Q: What does RPBE//rev-vdW-DF2 give for MoO2(acac)2 on Zn-precovered Mo(110) (14.3 Zn per nm²) (1.75 nm² cell, acac: acetylacetonate) (remark: the same calculation in rev-vdW-DF2 missed its lab check on clean surfaces)?
A: The adsorption energy (negative if bound) is 0.16 eV.